Calculated properties

## LiPaVS4 (No. 74)
r2SCAN results
electron effective mass m*: 5.80 m_e

## Cs2LiCo(CN)6 (No. 225)
r2SCAN results
electron effective mass m*: 18.00 m_e

## Na5CaTaP4 (Cc)
r2SCAN results
electron effective mass m*: 0.83 m_e

## RbPuI4 (No. 12)
r²SCAN+rVV10 results
electron effective mass m*: 7.30 m_e